DFT results

When O interstitial at the (101) twin boundary in MnP-type NiSi (most stable interstitial site that displaces no host atom, one solute atom per 1.01 nm²) is calculated with r²SCAN (remark: not checked against measurements), the segregation energy from its most stable form, which pushes one Ni off its site into an interstice, in bulk NiSi (negative if bound) is -1.32 eV.